DFT results

SrRh2B2 (Fddd)
functional: DFT-r2SCAN
average imaginary part of the interband relative permittivity (800–2500 nm): 24

C13H16N2O4 (P-1)
functional: r2SCAN+rVV10
avg. Bader vol. (C): 9.2 Å^3
avg. Bader vol. (H): 5.2 Å^3
avg. Bader vol. (O): 17.6 Å^3
avg. Bader vol. (N): 14.5 Å^3

NbRhPdCu (I-4m2)
functional: DFT-r2SCAN
real relative permittivity (n² − k²) at 633 nm: 7.3
optical dielectric constant (imaginary part, 633 nm): 33

V7Fe6 (R-3m)
functional: DFT-r2SCAN
magnetic moment on the iron atom: 1.92 Bohr magnetons

Zr3AuAl3 (Cmcm)
functional: DFT-r2SCAN
mean Bader effective charge Q_B of Zr: 1.21 e
mean Bader effective charge Q_B of Au: -2.79 e
mean Bader effective charge Q_B of Al: -0.28 e

Zr4AgAuN2 (Amm2)
functional: DFT-r2SCAN
d_NN(Zr–N): 2.25 angstrom
d_NN(Ag–Au): 2.76 angstrom

Ca2CuO2Br2 (I4/mmm)
functional: r2SCAN+U+rVV10
principal EFG component V_zz at the Br site: -1.47 ×10²¹ V/m²
EFG asymmetry parameter η at the Br site: 0.00
magnitude of C_Q(Br): 11.0 MHz
maximum bromine nuclear quadrupole resonance (NQR) frequency: 5.48 MHz

Fr2NaCrH6 (P-3m1)
functional: DFT-r2SCAN
highest spin moment in any atom-centred sphere: 2.18 Bohr magnetons

Tl2PbPuCl8 (P2/m)
functional: r2SCAN+rVV10
magnitude of the Pu spin magnetic moment with spin-orbit coupling: 3.67 Bohr magnetons
net spin magnetic moment including spin–orbit interaction: 3.84 μB per formula unit

RbRu2(P2O7)2 (P-1)
functional: DFT-r2SCAN
magnetic moment: 0.0 Bohr magnetons per atom

K9Fe2S7 (P213)
functional: r2SCAN+rVV10
electron DOS mass m_de: 16 m0
effective conduction band density of states (300 K): 1.6e+21 per cm³
E(next same-spin CB) − E(lowest CB): 0.00 eV
density-of-states mass m_d* for holes: 17 m0
hole effective density of states (Nv) at 300 K: 1.8e+21 per cm³
energy separation to the next valence band of the same spin: 0.00 eV

Li2RaMg(PO4)2 (P-3)
functional: DFT-HSE06
calculated min. direct gap: 7.27 eV
calculated E_g (with SOC): 7.09 eV
calculated spin-orbit-corrected direct band-gap energy: 7.22 eV

Ti10RhSb5 (I422), 121Sb Mössbauer effect
functional: DFT-r2SCAN
⟨δ⟩ relative to InSb: 2.37 mm/s

Fe5Ni (P4/mmm)
functional: DFT-r2SCAN
ε″ (interband, 0.5 eV): 36
ε″ (interband, 0.75 eV): 21
ε″ (interband, 1 eV): 20
ε″ (interband, 1.25 eV): 19
ε″ (interband, 1.5 eV): 18
ε″ (interband, 2 eV): 21

LiInSiO4 olivine
functional: DFT-r2SCAN
electron effective mass along [100]: 0.38 m0
electron effective mass along b: 0.39 m0
electron effective mass m_e* along the c direction: 0.52 m0

C15H14Cl2FNO3 (P-1)
functional: r2SCAN+rVV10
m_e* at 5° from [110]: 7.0 m0
m_e* at 4° from [1−1−1]: 47 m0

Rb2LiPbBr5 (Cmc21)
functional: r2SCAN+rVV10
electron DOS mass m_de: 2.0 m0
effective conduction band density of states (300 K): 7.3e+19 per cm³
energy difference between the first and second conduction bands: 0.00 eV
effective mass (holes): 1.6 m0
density-of-states mass m_d* for holes: 2.6 m0
hole effective density of states (Nv) at 300 K: 1.1e+20 per cm³

Mg2Pt5Si3 (Cmc21)
functional: DFT-r2SCAN
N(E_F) including spin-orbit coupling: 0.26 per eV per atom
SOC-corrected cohesive energy: 5.05 eV atom⁻¹

C14H8AgN5 (C2/c)
functional: r2SCAN+rVV10
conduction-band effective mass: 1.90 m0

C9H7IN2O (P-1)
functional: r2SCAN+rVV10
ΔH_f: -0.1 eV atom⁻¹

La5Cu2Ga3Al15 (I4mm)
functional: DFT-r2SCAN
La 5d projected DOS at the Fermi level (states/eV per La atom): 0.79
La 4f projected DOS at the Fermi level (states/eV per La atom): 0.17
Cu 3d projected DOS at the Fermi level (states/eV per Cu atom): 0.066
Ga 4s projected DOS at the Fermi level (states/eV per Ga atom): 0.19
Ga 4p projected DOS at the Fermi level (states/eV per Ga atom): 0.30
Al 3p projected DOS at the Fermi level (states/eV per Al atom): 0.23

Ca2MnPt3 (R-3m)
functional: DFT-r2SCAN
fractional change in magnetic moment per fractional change in volume: 0.45
bulk modulus B: 117 GPa

Sc2CuAu3 (P4mm)
functional: DFT-r2SCAN
Sc 3d orbital occupancy per atom: 2.0
band center ε_3d − E_F of occupied Sc states: -2.55 eV
Cu 3d orbital occupancy per atom: 9.7
band center ε_3d − E_F of occupied Cu states: -2.90 eV
Au 5d orbital occupancy per atom: 9.6
band center ε_5d − E_F of occupied Au states: -5.05 eV

Sr3Ag7In2 (R-3m)
functional: DFT-r2SCAN
mean atomic volume: 24 Å³ per atom